We ran r²SCAN on InGa5P6 (space group No. 146) and found that its atomic volume is 21.1 Å^3/atom. When SrCa3Cu (space group No. 221) is calculated with BEEF-vdW, the atomic volume is 39.6 Å^3/atom. When Cu2GaBS4 (space group I-4) (+3% uniaxial strain along [100]) is calculated with GGA-PBEsol, the atomic volume is 16.1 Å^3/atom. We ran GFN1-xTB (tight binding) on ordered Mo0.5W0.5Se0.75S1.25 (space group No. 8) (remark: doubtful: it relaxed to a cell whose proportions differ from the given one's by over 8%) and found that its atomic volume is 18.0 Å^3/atom.